First-principles data

crystal  case  theory  total net Bader charge summed over the adsorbate atoms [e]  work function change upon adsorption at one adsorbate per 1.16 nm² [eV]  highest harmonic vibrational frequency of the adsorbate [1/cm]
acac adsorbed on Rh(100)  acac: acetylacetonate  rev-vdW-DF2  -0.68  -0.54  3056